Calculated properties

Q: What does PBEsol ΔSCF on r2SCAN+rVV10 geometries give for a Cl atom (bonded to 3 Ru of the surface) of reacted HCl (split into Cl (on Ru) and H (on Ru)) on clean (0001) surface of ruthenium (adsorbed at an areal density of 0.99/nm²) (remark: not checked against measurements; other products may be lower)?
A: The Cl 2p3/2 core-level shift (CLS) from Cl bound to H in gas-phase HCl after conversion to the vacuum scale by adding the adsorbate-free surface's work function is -3.24 eV.

Task: estimate the r2SCAN ΔSCF on r2SCAN+rVV10 geometries result for a Cl atom (bonded to Ta, and to Mo of the surface; one of 2 alike) of intact adsorbed TaCl5 on clean (110) surface of molybdenum (adsorbed at an areal density of 0.89/nm²) (remark: not checked against measurements; at best metastable, as a reacted form is lower).
Answer: chemical shift ΔEb of the Cl 2p3/2 photoelectron line against TaCl5 vapour (Cl on Ta, 2.32 Å from its non-hydrogen neighbour) once the substrate's work function before adsorption is added -2.03 eV, initial-state part of the Cl 2p3/2 shift (relative to Cl bonded to Ta in gaseous TaCl5, 2.32 Å from its heavy neighbour, after adding the adsorbate-free surface's work function) 0.41 eV and final-state (screening) part of the Cl 2p3/2 shift (relative to Cl bonded to Ta in gaseous TaCl5, 2.32 Å from its heavy neighbour, after adding the adsorbate-free surface's work function) -2.44 eV

Q: What does PBEsol ΔSCF on r2SCAN+rVV10 geometries give for a Cl atom (bonded to Al; one of 3 alike) of intact adsorbed AlCl3 on (101) facet of SiO2 in the α-cristobalite phase capped with 4.9 F per nm² (adsorbed at an areal density of 0.61/nm²) (remark: not checked against measurements)?
A: The ΔBE(Cl 2p3/2) vs. Cl bonded to Al in AlCl3(g) is -1.32 eV.

Task: estimate the PBEsol ΔSCF on r2SCAN+rVV10 geometries result for a Cl atom (in Cl3Hf; bonded to Hf, and to Ir of the surface) of the adsorbed product of the step HfCl4 → HfCl3* + Cl* on clean (111) surface of iridium (adsorbed at an areal density of 0.98/nm²) (remark: not checked against measurements; the product may have lower forms).
Answer: Cl 2p3/2 core-level shift (CLS) from Cl bound to Hf in gas-phase HfCl4 after conversion to the vacuum scale by adding the adsorbate-free surface's work function -1.74 eV

Task: estimate the PBEsol ΔSCF on r2SCAN+rVV10 geometries result for a Cl atom (in Cl2Ge; bonded to Ge, and to Si of the surface; one of 2 alike) of reacted GeCl4 (split into Cl2Ge (on Si) and 2 × Cl (on Si)) on clean Si(100)-p(2×2) with buckled dimers (adsorbed at an areal density of 0.85/nm²) (remark: not checked against measurements; other products may be lower).
Answer: ΔBE(Cl 2p3/2) vs. Cl bonded to Ge in GeCl4(g) -2.03 eV

Task: estimate the PBEsol ΔSCF on r2SCAN+rVV10 geometries result for a Cl atom (bonded to Ge; Cl-Ge 2.23 Å) of intact adsorbed GeCl4 on amorphous Al2O3 bearing 7.2 OH groups per square nanometer (adsorbed at an areal density of 0.90/nm²) (remark: not checked against measurements; one small patch, and a learned potential made the glass; the surface is metastable, as it has a lower form; a bond of the surface opens).
Answer: ΔBE(Cl 2p3/2) vs. Cl bonded to Ge in GeCl4(g) -2.77 eV